HISS predicts that tetragonal CdZnSn₂Sb₄ (I-4) has an average electron effective mass of 0.04 m_0.

optB88-vdW predicts that cubic AlNbO₄ (aluminum orthoniobate) (F-43m) has a Hill shear modulus of 17.25 GPa, a Young's modulus E in the Hill approximation of 48.65 GPa, a C11 of 105.0 GPa, a C12 of 83.06 GPa and a C44 of 23.35 GPa.